First-principles data

| Formula | Case | Theory | Remark | Result |
|---|---|---|---|---|
| non-crystalline In-Ga oxide of metal composition In:Ga = 1:5 | O atom (bonded to 3 Ga at 1.88 to 1.94 Å), melt-quench model no. 5, without defects | r2SCAN with semicore states | such values missed their lab check; a learned potential made the glass | ¹⁷O quadrupole coupling C_Q (eQV_zz/h) 6.19 MHz |
| non-crystalline In-Ga oxide of metal composition In:Ga = 1:2 | O atom (bonded to 1 In and 2 Ga at 1.83 to 2.36 Å), melt-quench model no. 3, without defects | r2SCAN with semicore states | such values missed their lab check; a learned potential made the glass | ¹⁷O quadrupole coupling C_Q (eQV_zz/h) 5.21 MHz |
| amorphous In-Ga-Zn oxide (In:Ga:Zn = 3:2:1) | O atom (bonded to 3 In; to 2 In and 1 Ga without the defect; 2.27 Å from the defect) at an O vacancy (charge 0; the missing O was bonded to 2 In and 2 Ga; nearest metals Ga at 1.7 Å, Ga at 1.8 Å, In at 2.0 Å, In at 2.4 Å and In at 3.5 Å) | r2SCAN meta-GGA | such values missed their lab check; a learned potential made the glass; includes a lasting rearrangement of the glass | ¹⁷O quadrupole coupling C_Q (eQV_zz/h) 5.51 MHz; quadrupolar asymmetry parameter ηQ 0.81 |
| non-crystalline Ga-Zn oxide of metal composition Ga:Zn = 1:1 | O atom (bonded to 2 Ga and 1 Zn; 2.89 Å from the defect) at an O vacancy holding one H (charge -1; as H on metal; the missing O was bonded to 2 Ga and 1 Zn; nearest metals Ga at 1.8 Å, Ga at 1.8 Å, Zn at 2.4 Å, Zn at 3.0 Å and Zn at 3.3 Å) | LAK on r2SCAN geometries | such values missed their lab check; a learned potential made the glass; metals trap two of the electrons | ¹⁷O quadrupole coupling C_Q (eQV_zz/h) 3.93 MHz |